First-principles data

Formula & Symmetry & experiment & Functional & Result \\
\hline
F₂₀Pb₇Sb₂ & C2/m & - & r2SCAN+rVV10 & net magnetization 0.00 μ_B/atom \\
BeCl2 & I41/acd & BeCl2 (orthorhombic, Ibam): density = 1.899 g/cm³ (298 K); BeCl2 (phase not stated): cohesive energy = 1058.1 kJ/mol (298.15 K, enthalpy of atomisation at 298 K) & r2SCAN+rVV10 & density ρ 2.14 g/cm3; energy above the convex hull of competing phases -1569 meV/atom; cohesive energy 3.88 eV/atom \\
Ag₂CuO₄ & P2₁/c & - & r2SCAN+U with the gap of HSE06, with independent particles & extinction coefficient κ of the film at a wavelength of 365 nm 2.25; refractive index n of the film at 365 nm 3.18 \\
NbO₂Pt & P-6m2 & - & r2SCAN, from the Fermi surface & ⟨ħω_p⟩ 4.20 eV \\